First-principles data

Crystal, System, Functional, Remark, Adsorption energy before reaction (negative if bound) [eV], Reaction energy (from the separated reactants to the product) [eV]
Br-terminated Si(001)-(2×1) except at the reaction site, "reaction AsH3(g) → AsH2* + H* (dissociative adsorption) at the two atoms of one dimer (bare Si and bare Si), 2.36 nm² cell", r²SCAN+rVV10, not checked against measurements, -1.16, -2.62